tetragonal ordered Zr0.5Ti0.5O2 [I4_1md, No. 109], (110) surface, 4.7 Å thick layer | HSEsol (remark: doubtful: it includes the strain energy of another functional's geometry) | surface energy σ 1.01 J m⁻²
orthorhombic Pd2NiTe2 (palladium nickel telluride) [Ibam, No. 72], (110) surface, 10.9 Å thick layer | hybrid DFT (HSE06) (remark: doubtful: it includes the strain energy of another functional's geometry) | surface energy σ 0.67 J m⁻²